Simulation summary

[transition-state theory on rev-vdW-DF2//r2SCAN+rVV10] amorphous HfO2 with 6.7 OH/nm², reaction O-H* + HfCl4 → O-HfCl3* + HCl at a full inhibitor layer of trimethoxy(phenyl)silane (bound by SiPh(OMe)3 + H* → SiC8H11O2* + CH4O; 2.5 per nm²), less one molecule per cell,, lateral cell area 1.19 nm², under 10 Pa of gas (remark: not checked against measurements; one patch of a glass that a learned potential made; the reference layer relaxed to a lower form; with estimated vibrations): Arrhenius activation energy E_a with the adsorbed state as initial state, T = 250 °C = 1.62 eV, log k (base 10, k in s⁻¹) for the surface reaction from the adsorbed state at 250 °C = -2.5, lg(k_rev/s⁻¹), T = 250 °C = 2.3, Arrhenius desorption energy E_des of the gaseous product, T = 250 °C = 0.30 eV, log10 of the rate coefficient for desorption of the gaseous product in s⁻¹ at 250 °C = 11.3, log10 of the reactive sticking coefficient at 250 °C = -0.5
[TASK on r2SCAN+rVV10 geometries] short-circuited TiB2/wz-Al0.67Sc0.33N/TiB2 heterostructure (B-terminated electrodes, all layers (0001)-oriented), TiB2 of AlB2 structure type constrained to the film's in-plane cell, ordered alloy 8 cationic layers thick with minority cations along zigzag chains, one domain, sharp interfaces (remark: the same calculation in r2SCAN+rVV10 missed its lab check; the electrode is strained by up to 6.8%; an electrode reconstructed; includes any change in the interface's bonding): electron barrier with polarization pointing away from the electrode minus that with it pointing toward the electrode = -1.63 eV
[optB88-vdW//rev-vdW-DF2] reaction Mo((CH3)3CN)2Cl2* + Si* → Mo((CH3)3CN)2Cl* + SiCl* on Mo(110) (remark: the same calculation in rev-vdW-DF2 missed its lab check): E_TS − E_IS, with the reactants adsorbed separately as the initial state = 1.19 eV
[r²SCAN] amorphous InGaZnO4, Zn atom (with a share of the trapped electrons; neighbours O at 1.96, 1.97 and 1.97 Å; nearest metal In at 2.73 Å; 2.45 Å from the defect) at interstitial H (charge -1; as a hydroxyl; nearest metals Zn at 2.4 Å, Zn at 2.6 Å, In at 2.8 Å, In at 2.8 Å and In at 2.9 Å) (remark: not checked against measurements; a learned potential made the glass; it may ionize in a larger cell; metals trap two of the electrons, and in HSE06 such forms are almost never as stable as charge +1; without the cell's charged background, about 0.2 eV higher per unit of positive charge; with the core hole its sign may differ): initial-state zinc 1s core-electron binding energy minus its mean value in the film without defects = 0.38 eV, initial-state ΔBE(Zn 1s) vs. the same atom without the defect = 0.74 eV
[RPBE//rev-vdW-DF2] H atom transfer from adsorbed H2O to the Si-terminated CoSi2(111) surface, leaving OH* (remark: not checked against measurements): ΔE_rxn (species adsorbed separately) = -0.63 eV
[HSE06-D3(BJ)//r2SCAN+rVV10] GaN(0001) with a mixed 3:1 OH:H2O termination, one group on every top Ga atom, butanethiol adsorbed, 1.05 nm² surface unit cell (remark: not checked against measurements; the polar slab has an unscreened field; the slab has a lower form): energy change on adsorption of the intact molecule (negative if bound) = -0.67 eV
[one-shot HSE06 on r2SCAN+rVV10 orbitals and geometries] free-standing (110) slab of polar orthorhombic (Pca21) ZrO2 with 3 cation layers, polar axis: c, adsorbates: none (remark: not checked against measurements; the film left that phase as it relaxed, and what it became depends on the search): slab energy in excess of the bulk crystal divided by the total area of both surfaces = 1.428 J/m2, E − E(bulk monoclinic P21/c) = 1166.6 meV per cation
[r2SCAN+rVV10] a shorted capacitor of polar (Pca21) Hf0.5Zr0.5O2 (001) between Si-ended WSi2(001) electrodes, 8 cation planes thick, ordered alloy, tetragonal WSi2 strained to fit the film, abrupt single-domain model, polarization counted from cubic fluorite, at the interface that the polarization points toward (remark: not checked against measurements; the film reconstructed here): interplanar distance from the film's interfacial cation layer to the nearest electrode plane = 2.31 Å, interface-plane rumpling on the electrode side = 0.05 Å, areal Bader charge density of the nearer half of the electrode = -0.24 e/nm², mean QTAIM charge of the outermost O atoms in the film = -1.41 e, Δz_max of the film's O beyond its outermost cations = 0.64 Å
[ωB97X-D3(BJ)] transition state of the gas-phase oxidative addition WCp2 + SiH4 → WH(SiH3)Cp2, reaction path with spin multiplicity 3: distance between the Si and H atoms of the bond being broken = 1.54 Å, Mayer bond index of the breaking Si···H bond = 0.76, length of the developing tungsten–silicon bond = 2.89 Å, forming-bond W-Si Mayer BO = 0.33, length of the developing tungsten–hydrogen bond = 2.21 Å, forming-bond W-H Mayer BO = 0.15
[r2SCAN-D4//ωB97X-D3(BJ)] gas-phase dissociative electron attachment e⁻ + Ir(MeCp)(chd) → Ir(MeCp)⁻ + chd, chd: 1,3-cyclohexadiene (remark: not checked against measurements): minimum energy thermochemically required for the reaction at 0 K = 3.67 eV
[PBEsol + Boltzmann transport with a constant relaxation time] Mo2IrB2 (space group Pnnm, orthorhombic), after r2SCAN structural relaxation, unit cell with c < a < b (remark: the same calculation in r2SCAN missed its lab check on Hall coefficients for a constant mean free path; the mean Hall coefficient's sign depends on the scattering that is assumed): ordinary low-field Hall coefficient R_H for B ∥ a at 295 K (negative for electrons) = -2.57 ×10⁻¹⁰ m³/C, ordinary R_H (B ∥ b, B → 0, 295 K) = -5.41 ×10⁻¹⁰ m³/C, ordinary part of the weak-field Hall coefficient at 295 K for H//c (R_H < 0 if electron-like) = 2.30 ×10⁻¹⁰ m³/C, ordinary ⟨R_H⟩ (295 K, B → 0, orientation average) = -1.89 ×10⁻¹⁰ m³/C
[PBE0-D3(BJ)//ωB97X-D3(BJ)] the gas-phase dissociative electron attachment e⁻ + GeH2(NH2)2 → GeH2(NH2)⁻ + NH2 (remark: not checked against measurements): minimum energy thermochemically required for the reaction at 0 K = 2.15 eV
[HSE06-D3(BJ)//r2SCAN+rVV10] Ge(110) surface with all other surface sites capped by H, reaction GeH3C4H9(g) → GeH2C4H9* + H* (dissociative adsorption) at two bonded surface atoms (bare Ge and bare Ge), surface cell area 1.36 nm² (remark: r2SCAN+rVV10 missed its lab check on barriers): activation barrier from the adsorbed state = 0.72 eV, apparent activation energy (TS relative to the separated reactants) = -0.04 eV, barrier for the reverse reaction = 2.05 eV, overall energy barrier (largest rise from any state to a later one) = 0.72 eV
[rev-vdW-DF2] CH2NH* on Co(0001): change in zero-point vibrational energy (ZPVE) upon adsorption = 0.03 eV, Bader net charge Q_ads = -0.49 e, adsorption-induced work function change at a coverage of one adsorbate per 0.85 nm² = -0.75 eV, maximum harmonic vibrational wavenumber of the adsorbate = 3364 cm-1
[GGA-PBEsol] the C11b WSi2(110) / about 10 Å of melt-quenched TiN / C11b WSi2(110) junction, the lowest in energy of 3 small samples, listed from the bottom up, close-packed rows parallel (remark: the same calculation in r2SCAN missed its lab check; a learned potential made the glass): unrelaxed work of separation at the weakest rigid cut = 3.52 J/m2, relaxed work of separation at the weakest rigid cut = 2.35 J/m2, rigid work of separation (between the lower WSi2 and the TiN) = 3.69 J/m², rigid work of separation (between the TiN and the upper WSi2) = 3.52 J/m²
[r2SCAN+rVV10] scandium-doped wurtzite AlN (16.7% of cation sites), (0001) film, biaxial strain ε = -3%, one quasi-random cation arrangement in an Al40Sc8N48 cell (remark: not checked against measurements): a-axis lattice parameter = 3.085 Å, unit-cell edge c = 5.119 Å
[rev-vdW-DF2] Ti(CH3)* on Si-terminated TiSi2(021) (C49 phase, cell with a < c < b): d_min(Ti–Si), adsorbate Ti to surface Si = 2.55 Å, d_min(Ti_ads-Ti_surf) = 2.77 Å, d_min(C–Si), adsorbate C to surface Si = 2.11 Å, Ti–C bond length in the adsorbate = 2.22 Å, longest C–H bond in the adsorbed species = 1.12 Å
[HSE06-D3//r2SCAN+rVV10] SiBr4 adsorbed on Si0.5Ge0.5(100)-(2×1), with one H on each dimer atom, coverage 0.82 per nm², intact (remark: not checked against measurements; one random arrangement of the alloy): adsorption energy E_ads (negative = exothermic) = -0.62 eV
[transition-state theory on HSE06-D3(BJ)//r2SCAN+rVV10 with a ωB97M-V cluster correction] Si(111):H (1 H per top Si), etch step (*Si)3Si(NH2) + HCl(g) → (*Si)2SiCl(NH2) + *SiH (HCl breaking the Si-Si back bond), 1.15 nm² supercell (remark: r2SCAN+rVV10 missed its lab check on barriers; a lower path may exist): log10 of the reaction rate per free site in s⁻¹ from the gas phase at 1 Torr and 25 °C = -23.0, log10 of the reaction rate per free site in s⁻¹ from the gas phase at 1 Torr and 250 °C = -12.1, log10 of the reaction rate per free site in s⁻¹ from the gas phase at 1 Torr and 600 °C = -6.2, log10 of the elementary-step rate constant in s⁻¹ from the adsorbed state at T = 25 °C = -16.5, log10 of the elementary-step rate constant in s⁻¹ from the adsorbed state at T = 250 °C = -4.0
[dielectric-dependent range-separated hybrid r2SCAN] isolated Cu adatom on an unsupported hBN monolayer (remark: the conduction band edge is a weakly bound state; such values missed their lab check): donor ionization energy (+/0) = 5.11 eV, (0/-) thermodynamic transition level below the conduction band edge = 1.67 eV
[r2SCAN ΔSCF on r2SCAN+rVV10 geometries] bare α-Al2O3 (0001) substrate, C atom (in CH3; bonded to 3 H, and to Al of the surface; one of 2 alike) of reacted GaMe3 (split into CH3Ga (on O) and 2 × CH3 (on Al)), 0.73 nm⁻² coverage (remark: not checked against measurements; other products may be lower): C 1s CLS (ref.: C bonded to 3 H and Ga in GaMe3 gas) = -1.75 eV, initial-state part of the C 1s shift (relative to C bonded to 3 H and Ga in gaseous GaMe3) = -1.06 eV, final-state (screening) part of the C 1s shift (relative to C bonded to 3 H and Ga in gaseous GaMe3) = -0.69 eV
[RPBE on rescaled PBEsol geometries] RuAl (space group Pm-3m, cubic), (501) slab, unreconstructed, vicinal to Al-ended (100), second lowest-energy edge termination in PBEsol at midway chemical potentials, whose least coordinated atom is Al with 8 neighbours, with 0.5 fewer Al atoms per period than the crystal and its terraces would have (remark: not checked against measurements): E_surf (chemical potentials midway between the pure elements' limits) = 1.45 J/m2
[r2SCAN-D4//ωB97X-D3(BJ)] the gas-phase ion-pair formation e⁻ + FeH → Fe⁺ + H⁻ + e⁻ (remark: not checked against measurements; a ground state's spin is unsure): minimum energy thermochemically required for the reaction at 0 K = 9.36 eV
[ωB97M-V//ωB97X-D3(BJ)] gaseous NO3, name: the neutral radical of the nitrato ligand (remark: spin-contaminated): negative of the cation's reorganisation energy from the neutral geometry (cation fragments into a loose complex) = -1.55 eV